Calculated properties

With rev-vdW-DF2//r2SCAN+rVV10, we obtain for the reaction HF(g) → F(surface) + 1/2 H2(g) on initially bare Rh(100), after adsorbing 13.9 F per nm² (1.15 nm² cell) (remark: r2SCAN+rVV10 missed its lab check) a cumulative average reaction energy up to this coverage, starting from zero of 0.23 eV.
With RPBE//r2SCAN+rVV10, we obtain for the reaction NH2(surface) + 1/2 F2(g) → F(surface) + 1/2 N2(g) + H2(g) on GaN(10-10) with 1.0 × 10¹⁴ NH2 cm⁻² replaced by F, starting from one NH2 per top Ga and one H per top N (cell area 0.99 nm²) (remark: not checked against measurements) a cumulative average reaction energy up to this coverage, starting from zero of -2.99 eV.